Within DFT (PBEsol), cubic CuRh$_3$ (space group Pm-3m) is found to have a transverse speed of sound in a polycrystal of 3.022 km/s and an elastic Debye temperature of 427.1 K. Within DFT-LDA, trigonal CsRb$_2$I$_3$ (space group P-3m1) is found to have a transverse speed of sound in a polycrystal of 1.460 km/s and an elastic Debye temperature of 140.7 K. Within DFT (PBEsol), YAlN2 (space group P3m1) (+1% biaxial strain in the (0001) plane) is found to have a transverse speed of sound in a polycrystal of 3.224 km/s and an elastic Debye temperature of 445.7 K. RbKF2 (space group P4/mmm) was studied in DFT (PBE), where its transverse speed of sound in a polycrystal equals 2.187 km/s and its elastic Debye temperature equals 258.8 K. Within DFT (PBE), cubic Ag$_3$Pb (space group Pm-3m) is found to have a transverse speed of sound in a polycrystal of 1.226 km/s and an elastic Debye temperature of 149.9 K. Within DFT (PBEsol), 2H-silicon carbide (space group P6$_3$mc) (+1% biaxial strain in the (0001) plane) is found to have a transverse speed of sound in a polycrystal of 7.569 km/s and an elastic Debye temperature of 1131 K. As measured, unstrained SiC (phase not stated) has a transverse speed of sound of 7.27 km/s and a Debye temperature of 1150 K (300 K). cubic Cd$_4$SeS$_3$ (space group P-43m) was studied in PET-OMAD-S (machine-learned potential), where its transverse speed of sound in a polycrystal equals 1.748 km/s and its elastic Debye temperature equals 199.4 K. Within DFT (PBEsol), B3 zinc oxide (+0.75% biaxial strain in the (001) plane) is found to have a transverse speed of sound in a polycrystal of 2.617 km/s and an elastic Debye temperature of 386.0 K. In the lab, unstrained ZnO (P63mc) shows a transverse speed of sound of 2.84 km/s (293 K). In the lab, unstrained ZnO (wurtzite, P63mc) shows a Debye temperature of 415.8 K (single crystal, 293 K, from elastic constants, ultrasonic pulse). Within PET-OMAD-S (machine-learned potential), cubic Hg$_4$SeS$_3$ (space group P-43m) is found to have a transverse speed of sound in a polycrystal of 1.348 km/s and an elastic Debye temperature of 152.7 K. tetragonal Ti$_2$FeRe (space group P4/mmm) was studied in PET-OMAD-S (machine-learned potential), where its transverse speed of sound in a polycrystal equals 2.781 km/s and its elastic Debye temperature equals 388.1 K. Within DFT (PBEsol), rhombohedral AlBN$_2$ (space group R3m) (+1.5% biaxial strain in the (0001) plane) is found to have a transverse speed of sound in a polycrystal of 6.348 km/s and an elastic Debye temperature of 1034 K. cubic Sc$_4$NiPd$_3$Sb$_4$ (space group P-43m) was studied in PET-OMAD-S (machine-learned potential), where its transverse speed of sound in a polycrystal equals 2.612 km/s and its elastic Debye temperature equals 318.9 K.